{"formula": "rock-salt magnesium oxide", "case": "lead atom occupying a magnesium lattice site (PbMg), charge +1, spin 1/2, about Oh symmetry, nucleus: Mg with 6 O at 2.03 to 2.11 Å, 4.27 Å from the atom with the most spin, mean of 6 alike", "xc": "PBEsol on HSE06 geometries", "quadrupole coupling eQVzz/h of ²⁵Mg [MHz]": -3.31, "net spin on the atom (in its Voronoi cell) [electrons]": 0.008}
{"formula": "amorphous Ga-Zn mixed oxide with a molar Ga-to-Zn ratio of 1:2", "case": "O atom (bonded to 4 Zn; 3.64 Å from the defect) at an O vacancy holding one H (charge +1; as H on metal; the missing O was bonded to 4 Zn; nearest metals Zn at 1.7 Å, Zn at 1.9 Å, Zn at 2.1 Å, Zn at 2.4 Å and Zn at 3.4 Å)", "xc": "HSE06 on r2SCAN geometries", "remark": "such values missed their lab check; a learned potential made the glass", "quadrupole coupling C_Q of ¹⁷O [MHz]": 2.39}
{"formula": "fluorinated monoclinic ZrO2(-111), with 18.0 F per nm²", "case": "ligand transfer F* + AlCl3 → Cl* + AlFCl2, which hands Cl to a top Zr atom (originally bonded to 5 F and 3 O), 1.33 nm² cell", "xc": "RPBE//r2SCAN+rVV10", "remark": "not checked against measurements; the starting site has a lower form; the surface is metastable, as it has a lower form", "energy of the most strongly bound state found (relative to the separated reactants) [eV]": -0.08, "reaction energy (from the most strongly bound state found to the separated products) [eV]": 0.42}
{"formula": "NO adsorbed on Si0.5Ge0.5(100)-(2×1), with one Cl on each dimer atom", "case": "coverage 0.82 per nm², intact", "xc": "RPBE-D3//r2SCAN+rVV10", "remark": "not checked against measurements; the gap nearly closes, so it's sensitive to the cell and method; one random arrangement of the alloy; at best metastable, as a reacted form is lower in r2SCAN+rVV10", "adsorption energy (negative if bound) [eV]": -0.07}
{"formula": "SiH₃N(CH₃)₂* → SiH₂N(CH₃)₂* + H* on Ni/Si-terminated NiSi(111) with 1.9 EtCp/nm² preadsorbed", "case": "periodic surface cell of 1.54 square nanometres", "xc": "RPBE//rev-vdW-DF2", "remark": "the saddle has no imaginary mode on a rigid slab; the saddle is mainly another motion than the bond's breaking; the reactant is unbound in this method, so this means little", "activation barrier from the adsorbed reactant [eV]": 0.17}
{"formula": "an O vacancy with added N near the interface of amorphous ZrO2 on amorphous SiO2", "case": "1.2 Å into the amorphous ZrO2 from interface 1", "xc": "HSE", "remark": "one site in one model; the defect moves or rebonds away from this site; this method missed its lab check", "isotropic N-14 hyperfine coupling of the atom with the most spin (charge state +4) [MHz]": 41.4}
{"formula": "Si(100)-(2×1) with one OH and one H coadsorbed on each dimer in a non-alternating arrangement along the row", "case": "Si atom (in Cl4Si2; bonded to 3 Cl and Si) of the adsorbed product of the step O-H* + O-Si(SiCl3)Cl2* → (O)2Si(SiCl3)Cl* + HCl (earlier: Si2Cl6 binds at O-H and loses Cl as HCl; SiCl3 = trichlorosilyl), θ = 0.85 nm⁻²", "xc": "PBEsol ΔSCF on r2SCAN+rVV10 geometries", "remark": "its lab check passed, but had no case like this; the surface is metastable, as it has a lower form; the product may have lower forms", "core-level Si 2p3/2 binding energy (from the vacuum level of the adsorbate-free surface, calibrated to one measured line) [eV]": 107.26, "core-level Si 2p3/2 binding-energy shift (relative to the substrate's own line) [eV]": 3.55}
{"formula": "molybdenum", "sg": "Im-3m", "case": "cleavage fracture along a (100) sheet of H_i defects, hydrogen sheet concentration 2.52/nm², equivalent to 1 in every 4 primitive planar cells, neutral supercell, split at an interlayer distance of 1.58 Å", "xc": "r²SCAN", "remark": "r2SCAN probably overstates the clean faces' magnetism", "rigid separation energy (rigidly separated, far apart) [J/m²]": 6.893}
{"formula": "a-InGaZnO (In:Ga:Zn = 3:2:1)", "case": "In atom (bonded to 4 O at 2.00 to 2.17 Å), defect-free, melt-quenched sample 8", "xc": "LAK on r2SCAN geometries", "remark": "such values missed their lab check, which had only other elements; a learned potential made the glass", "quadrupole coupling C_Q of ¹¹⁵In [MHz]": -432}
{"formula": "amorphous In-Zn mixed oxide with a molar In-to-Zn ratio of 1:5", "case": "Zn atom (bonded to 4 O; 3.24 Å from the defect) at an O vacancy holding one H (charge -1; as H on metal; the missing O was bonded to 1 In and 3 Zn; nearest metals Zn at 1.7 Å, Zn at 1.9 Å, In at 2.1 Å, Zn at 2.6 Å and Zn at 2.9 Å)", "xc": "r²SCAN", "remark": "not checked against measurements; a learned potential made the glass; it may ionize in a larger cell; metals trap two of the electrons, and in HSE06 such forms are almost never as stable as charge +1; without the cell's charged background, about 0.2 eV higher per unit of positive charge; with the core hole its sign may differ", "initial-state Zn 1s binding-energy shift (relative to its element's mean in the defect-free film) [eV]": 0.01, "initial-state Zn 1s binding-energy shift (relative to the same atom without the defect) [eV]": -0.07}
{"formula": "orthorhombic antimony selenide", "sg": "Pnma", "case": "yttrium atom occupying an antimony lattice site (YSb), 4c Wyckoff site, 6 Se neighbors, mean distance 2.95 Å", "xc": "DD-RSH-CAM", "remark": "the carriers may be the host's own; a charge may not be stable", "transition level below conduction band (0/-2) [eV]": 0.05}
{"formula": "single-layer SnS-type Sn₂SSe with upper Sn/S and lower Sn/Se atoms", "case": "in a form that is relaxed from a start with the two planes slid opposite ways, and the metals close together between the chalcogens, on the polar form's lattice", "xc": "GGA-PBEsol", "remark": "not checked against measurements", "energy relative to the polar form [meV per 4-atom cell]": 309.37}
{"formula": "zinc-blende gallium arsenide", "case": "gallium vacancy defect paired with a tellurium atom occupying an arsenic lattice site (VGa–TeAs), lowest formation energy configuration for each q", "xc": "HSE", "lowest principal value of the elastic dipole (positive if it expands the crystal) (charge -1, Fermi level at the valence band top) [eV]": -4.9, "middle principal value of the elastic dipole (positive if it expands the crystal) (charge -1, Fermi level at the valence band top) [eV]": -0.8, "highest principal value of the elastic dipole (positive if it expands the crystal) (charge -1, Fermi level at the valence band top) [eV]": 0.5}
{"formula": "4H-silicon carbide", "case": "hydrogen at an interstitial site paired with a chlorine atom occupying a carbon lattice site (Hᵢ–Cl_C), at the h site of C, total magnetic moment 1 μ_B for q = +1 and 0 μ_B for q = 0, metastable configuration for q = +1", "xc": "DD-r2SCAN", "transition level above valence band (+1/0) [eV]": 2.73, "transition level below conduction band (+1/0) [eV]": 0.78}
{"formula": "aqueous cleavage of the Si-P bond of SiH2(OH)-PH2 (a cluster model of phosphorus-doped silicon) by HF with H3O⁺", "case": "extra explicit H2O: 3, etchant: 1 mol/L, preassociated, mechanism: associative", "xc": "r2SCAN-D4/SMD//B3LYP-D4", "remark": "this method missed its lab check; no saddle was found, so a constrained structure stands in for it; in ωB97M-V/SMD it lies below a neighboring minimum, so is no barrier from that side", "Gibbs energy of the third transition state relative to the separated reactants (Si-O forms, 25 °C) [kJ/mol]": 11.7}
{"formula": "bilayer GeI₂ (antiparallel, AbC AcB stacking)", "case": "bottom-up stacking notation, uppercase anions", "xc": "optB86b-vdW", "remark": "not checked against measurements", "electrostatic potential step (vacuum above minus below) [mV]": 9.3, "interlayer shear mode of rigid layers [cm-1]": 12.5, "interlayer breathing mode of rigid layers [cm-1]": 24.8, "mean electrostatic potential at the upper layer's atoms minus the lower's [mV]": 9.5}